bare (110) face of molybdenum, reaction [C2H5S]* + MoCl5 → Cl* + [C2H5S]MoCl4 at a full inhibitor layer of ethanethiol (bound by EtSH → C2H5S* + ½ H2; 5.9 per nm²), A = 1.54 nm² per cell / r2SCAN+rVV10 (remark: not checked against measurements; from a constrained structure, not a true saddle; the products lie above the transition state; the top may be a constrained point on the way into the layer) / transition-state energy (relative to the separated reactants): -0.97 eV
amorphous Al₂O₃ with 7.2 OH per 100 Å² of surface, reaction [C2H3O2]* + AlMe2(OiPr) → Me* + [C2H3O2]AlMe(OiPr)* (AlMe2(OiPr) = isopropoxodimethylaluminium) at a full inhibitor layer of acetic acid (bound by AcOH + OH* → C2H3O2* + H2O; 5.4 per nm²), A = 1.11 nm² per cell / ωB97M-V//r2SCAN+rVV10 (remark: not checked against measurements; one patch of a glass that a learned potential made; the reference layer relaxed to a lower form; the slab has a lower form) / transition-state energy (relative to the separated reactants): 0.75 eV / activation barrier (from the adsorbed state): 2.28 eV / reaction energy (from the separated reactants to the adsorbed products): 0.13 eV
bare Pt(111), reaction HfCl4 → HfCl3* + Cl* at a full inhibitor layer of ethanol (bound by EtOH → C2H5O* + ½ H2; 4.2 per nm²), less one molecule per cell,, 1.67 nm² cell / rev-vdW-DF2//r2SCAN+rVV10 (remark: not checked against measurements; a lower path may exist; from a constrained structure, not a true saddle; the inhibitors move aside, over an unknown barrier) / transition-state energy (relative to the separated reactants): -0.72 eV / activation barrier (from the adsorbed state): 0.72 eV / shift of the transition-state energy by the inhibitor (inhibited less uninhibited surface, each at its best site): 0.49 eV
a-Si₃N₄ with an areal density of 4.3 per nm² for NH₂ and 4.3 per nm² for NH, reaction RuO4 → RuO4* (in which the surface's Si-N bond parts) at a full inhibitor layer of butanoic acid (bound by nPrCOOH + NH2* → C4H7O2* + NH3; 4.3 per nm²), A = 1.16 nm² per cell / optB88-vdW//r2SCAN+rVV10 (remark: not checked against measurements; from a constrained structure, not a true saddle; its edge-sharing tetrahedra may be unusually reactive; its electronic state is in doubt; one patch of a glass that a learned potential made; the slab has a lower form) / transition-state energy (relative to the separated reactants): 4.63 eV / activation barrier (from the adsorbed state): 5.28 eV / shift of the transition-state energy by the inhibitor (inhibited less uninhibited surface, each at its best site): 4.44 eV
clean (100)-oriented TiN surface, reaction [C5H9O2]* + Ru(tmm)(CO)3 → [C5H9O2]Ru(tmm)(CO)2* + CO (Ru(tmm)(CO)3 = tricarbonyl(trimethylenemethane)ruthenium) at a full inhibitor layer of pivalic acid (bound by tBuCOOH → C5H9O2* + ½ H2; 3.9 per nm²), A = 1.78 nm² per cell / r2SCAN+rVV10 (remark: not checked against measurements; from a constrained structure, not a true saddle; the reference layer relaxed to a lower form) / transition-state energy (relative to the separated reactants): 8.76 eV
bare Ru(0001), reaction HfCp(OMe)3 → C8H13HfO3* + H* (by C-H scission; HfCp(OMe)3 = (cyclopentadienyl)trimethoxohafnium) at a full inhibitor layer of butanethiol (bound by BuSH → C4H9S* + ½ H2; 5.7 per nm²), 1.57 nm² cell / rev-vdW-DF2//r2SCAN+rVV10 (remark: not checked against measurements; from a constrained structure, not a true saddle; the inhibitors move aside, over an unknown barrier) / transition-state energy (relative to the separated reactants): 3.89 eV / activation barrier (from the adsorbed state): 4.34 eV / shift of the transition-state energy by the inhibitor (inhibited less uninhibited surface, each at its best site): 5.72 eV
amorphous SiO₂ with a methylated surface, used as a model of SiOCH, having 2.8 Si-CH₃ and 1.4 OH per square nanometer, reaction O-H* + Ru(PhEt)(Et-chd) → O-Ru(PhEt)(Et-chd·H)* (Ru(PhEt)(Et-chd) = (1-ethyl-1,4-cyclohexadiene)(ethylbenzene)ruthenium) at a full inhibitor layer of bis(dimethylamino)dimethylsilane (bound by SiMe2(NMe2)2 + H* → SiC4H12N* + C2H7N; 0.7 per nm²), A = 1.45 nm² per cell / rev-vdW-DF2//r2SCAN+rVV10 (remark: not checked against measurements; one patch of a glass that a learned potential made; the slab may have a lower form) / transition-state energy (relative to the separated reactants): 1.20 eV / activation barrier (from the adsorbed state): 1.86 eV / shift of the transition-state energy by the inhibitor (inhibited less uninhibited surface, each at its best site): 0.66 eV / reaction energy (from the separated reactants to the adsorbed products): 0.02 eV
amorphous WO3 with 4.1 OH per nm² (a model of tungsten's native oxide), reaction Ru(tmm)(CO)3 → Ru(tmm)(CO)2* + CO (Ru(tmm)(CO)3 = tricarbonyl(trimethylenemethane)ruthenium) at a full inhibitor layer of acetic acid (bound by AcOH + OH* → C2H3O2* + H2O; 3.4 per nm²), 1.46 nm² cell / rev-vdW-DF2//r2SCAN+rVV10 (remark: not checked against measurements; from a constrained structure, not a true saddle; one patch of a glass that a learned potential made) / transition-state energy (relative to the separated reactants): 1.05 eV / activation barrier (from the adsorbed state): 1.69 eV / shift of the transition-state energy by the inhibitor (inhibited less uninhibited surface, each at its best site): -0.01 eV
bare (0001) face of cobalt, reaction MoO2Cl2 → MoO2Cl* + Cl* at a full inhibitor layer of acetic acid (bound by AcOH → C2H3O2* + ½ H2; 6.8 per nm²), less one molecule per cell,, A = 1.47 nm² per cell / r2SCAN+rVV10 (remark: not checked against measurements; the inhibitors move aside, over an unknown barrier) / transition-state energy (relative to the separated reactants): -1.62 eV / activation barrier (from the adsorbed state): 0.06 eV / reaction energy (from the separated reactants to the adsorbed products): -1.93 eV
amorphous InGaZnO₄ with 6.9 OH per 100 Å² of surface, reaction Ru(tmm)(CO)3 → Ru(tmm)(CO)2* + CO (Ru(tmm)(CO)3 = tricarbonyl(trimethylenemethane)ruthenium) at a full inhibitor layer of butanethiol (bound by BuSH + OH* → C4H9S* + H2O; 5.2 per nm²), A = 1.16 nm² per cell / HSE06-D3(BJ)//r2SCAN+rVV10 (remark: not checked against measurements; from a constrained structure, not a true saddle; one patch of a glass that a learned potential made; the slab has a lower form) / transition-state energy (relative to the separated reactants): 5.63 eV / activation barrier (from the adsorbed state): 6.16 eV / shift of the transition-state energy by the inhibitor (inhibited less uninhibited surface, each at its best site): 4.91 eV
amorphous phase of Zn₂SiO₄, reaction Si-O + HF → Si-F + H-O of one molecule with one Si-O bond, minimum encountered when sampling such bonds / PBE0-D3(BJ) on r2SCAN+rVV10 geometries (remark: barely checked against measurements; a learned potential made the glass; probably about 0.2 eV too low, to judge by coupled cluster on molecules; the search is unsure in glasses with a metal; the molecule may have easier ways to react; a higher saddle may lie on the way) / transition-state energy (relative to the free gas and the empty glass): -0.45 eV
bare (110) face of tungsten, reaction Hf(NMe2)4 → C8H23HfN4* + H* (by C-H scission; Hf(NMe2)4 = tetrakis(dimethylamido)hafnium) at a full inhibitor layer of benzenethiol (bound by PhSH → C6H5* + S* + ½ H2; 2.0 per nm²), A = 1.48 nm² per cell / optB88-vdW//r2SCAN+rVV10 (remark: not checked against measurements; an unconfirmed saddle) / transition-state energy (relative to the separated reactants): -0.43 eV / activation barrier (from the adsorbed state): 0.69 eV / shift of the transition-state energy by the inhibitor (inhibited less uninhibited surface, each at its best site): 2.50 eV